compound  space group  case  functional  mean atomic volume [Å3/atom]
titanium orthosilicate  Cmmm  under an applied pressure of 10 GPa  r2SCAN meta-GGA  8.8